Computed values

optB88-vdW//rev-vdW-DF2 run on reaction NbCp2* + H* → Nb(Cp)* + CpH* on Si-terminated NbSi2(10-12) (remark: the same calculation in rev-vdW-DF2 missed its lab check; a lower path, on which other bonds change too, may exist; the barrier may be far too high, as the path may not begin at the reactant's lowest pose; only an estimate, as no saddle converged) finished: activation energy Ea (reference: reactants adsorbed separately) = 1.45 eV
RPBE//rev-vdW-DF2 run on Al(CH3)* + H* → Al* + CH4* on the Mo(110) surface (remark: only an estimate, as no saddle converged) finished: activation energy Ea (reference: reactants adsorbed separately) = 1.79 eV
optB88-vdW//rev-vdW-DF2 run on the reaction CH2C(O)CHCHCHCH* + O* → CH2C(O)CHCCHCH* + OH* on Rh(111) (remark: the same calculation in rev-vdW-DF2 missed its lab check) finished: activation energy Ea (reference: reactants adsorbed separately) = 1.58 eV
RPBE//rev-vdW-DF2 run on H2O(a) + O(a) → 2 OH(a) step at the Mo3Si(110) surface terminated by Si atoms (remark: a lower minimum lies just before the saddle; the top lies below the separated reactants or products) finished: activation energy Ea (reference: reactants adsorbed separately) = -0.12 eV
rev-vdW-DF2 run on the reaction cyclo[C(C)CCHCHCHCH]* + O* → cyclo[C(C)CCCHCHCH]* + OH* on Ru(10-15) (remark: this method missed its lab check) finished: activation energy Ea (reference: reactants adsorbed separately) = 1.74 eV
r2SCAN+rVV10//rev-vdW-DF2 run on the reaction MoI2* + H* → MoI* + HI* on Si-terminated tetragonal MoSi2(112) (remark: the same calculation in rev-vdW-DF2 missed its lab check; the saddle has no imaginary mode on a rigid slab) finished: activation energy Ea (reference: reactants adsorbed separately) = 2.20 eV
rev-vdW-DF2 run on reaction Ti(N(CH3)2)* + H* → Ti* + HN(CH3)2* on Si-terminated C54-TiSi2(111) (remark: this method missed its lab check; only an estimate, as no saddle converged) finished: activation energy Ea (reference: reactants adsorbed separately) = 1.23 eV
RPBE//rev-vdW-DF2 run on reaction Si3H8* + Cl* → SiH3SiH2SiH2* + HCl* on Ni/Si-terminated NiSi(010) (axes b < a < c) (remark: an adsorbate has partly split) finished: activation energy Ea (reference: reactants adsorbed separately) = 1.41 eV
RPBE//rev-vdW-DF2 run on reaction Mo((CH3)3CNH)(NH)* + H* → Mo(NH)* + (CH3)3CNH2* on Mo/N-terminated β-Mo2N(001) (remark: only an estimate, as no saddle converged) finished: activation energy Ea (reference: reactants adsorbed separately) = 2.39 eV
RPBE//rev-vdW-DF2 run on reaction CH3N(C)CH2CN(CH2)CH3* + O* → CH3N(C)CH2CN(CH)CH3* + OH* on the Ni(111) surface finished: activation energy Ea (reference: reactants adsorbed separately) = 1.34 eV
rev-vdW-DF2 run on elementary step Ti(N(CH3)2)2Cl2* + Al(CH3)2* → Ti(N(CH3)2)2Cl* + Al(CH3)2Cl* over the Al-terminated (110) surface of Al3Ti (remark: this method missed its lab check; further bonds break past the saddle) finished: activation energy Ea (reference: reactants adsorbed separately) = 0.64 eV
RPBE//rev-vdW-DF2 run on the reaction Cu(dmap)* + H* → Cu* + Hdmap* on Al-terminated θ-CuAl2(001), Hdmap: 1-dimethylamino-2-propanol, dmap: 1-dimethylamino-2-propoxide (remark: the saddle is only one stage's, and another may be higher; DFT didn't follow the whole path) finished: activation energy Ea (reference: reactants adsorbed separately) = 1.64 eV
r2SCAN+rVV10//rev-vdW-DF2 run on EtCp* + O* → cyclo[C(CHCH3)CHCHCHCH]* + OH* on Ir(111) (remark: the same calculation in rev-vdW-DF2 missed its lab check; the barrier may be too low, as DFT didn't follow the whole path) finished: activation energy Ea (reference: reactants adsorbed separately) = 1.13 eV
r2SCAN+rVV10//rev-vdW-DF2 run on the reaction Co(CO)3(NO)* + O* → Co(CO)2(NO)* + CO2* on Co(0001) (remark: the same calculation in rev-vdW-DF2 missed its lab check; a ligand is bound by another atom than usual; its magnetic state may differ from rev-vdW-DF2's; only an estimate, as no saddle converged) finished: activation energy Ea (reference: reactants adsorbed separately) = 1.54 eV
rev-vdW-DF2 run on elementary step AlH3I* + TiI3* → TiHI3* + AlH2I* on the Al-terminated (110) surface of γ-TiAl (remark: this method missed its lab check; a bond is so stretched that an adsorbate may be little more than its pieces; the saddle is only one stage's, and another may be higher; DFT didn't follow the whole path) finished: activation energy Ea (reference: reactants adsorbed separately) = 0.19 eV
r2SCAN+rVV10//rev-vdW-DF2 run on conversion of NH2* + O* to NH* + OH* on the N termination of ε-TaN(10-11) (remark: the same calculation in rev-vdW-DF2 missed its lab check; the barrier may be too low, as DFT didn't follow the whole path; a much lower path may exist) finished: activation energy Ea (reference: reactants adsorbed separately) = 1.39 eV
rev-vdW-DF2 run on the reaction WOF4* + SiI3* → WOF3* + SiFI3* on Si-terminated tetragonal WSi2(112) (remark: this method missed its lab check; further bonds break past the saddle) finished: activation energy Ea (reference: reactants adsorbed separately) = 0.45 eV
optB88-vdW//rev-vdW-DF2 run on PtCl2(CO)2(ad) + SiCl3(ad) → PtCl(CO)2(ad) + SiCl4(ad) on PtSi(011) (Si termination, b < a < c) (remark: the same calculation in rev-vdW-DF2 missed its lab check; a pose with a barely broken bond is lower; further bonds break past the saddle) finished: activation energy Ea (reference: reactants adsorbed separately) = 0.51 eV